ωB97X-D3(BJ) gives gaseous Nb(tBu)Cl4⁺ (doublet, in loosely held pieces, cation of: (tert-butyl)tetrachloroniobium) a Nb Hirshfeld charge of 0.69 e, a least positive chlorine partial atomic charge (Hirshfeld) of -0.18 e, a maximum Hirshfeld partial charge among the Cl atoms of -0.11 e, a net Hirshfeld spin population at the Nb site of 0.79, a min. Hirshfeld spin on one Cl atom of 0.03 and a highest chlorine atomic spin population (Hirshfeld) of 0.08.